Computed values

Ag2AuSb4 [C2/m], -0.5% biaxial strain in the (001) plane by r²SCAN -> volume 25.0 Å³/atom
Pd5Re3 [No. 65] by MACE-MPA-0 (machine-learned potential) -> bulk modulus 232 GPa